Calculations on a (010)-oriented Ga3P2As surface (space group Imm2) (17.5 Å film) with HSE06@PBE yield an ionization energy of 5.50 eV.

Calculations on reidite (ZrSiO4) with HSE06@PBE yield a theoretical band gap of 6.47 eV. Experiment gives ZrSiO4 (body-centred tetragonal, I41/amd) a band gap of 6.5 eV (approximate).